DFT results

Within optB86b-vdW, A15 elemental iron (space group Pm-3n) (+2.4% biaxial strain in the (001) plane, other dimensions held) is found to have a density of states within about 0.2 eV of the Fermi energy of 1.147 states/eV per atom, a spin polarisation near the Fermi level of -28.13 % and a largest atomic spin magnetic moment of 2.477 μB. As measured, unstrained Fe (γ (fcc), Fm-3m) has an ordered moment of 0.7 μB (for Fe, approximate, metastable γ-Fe at low temperature).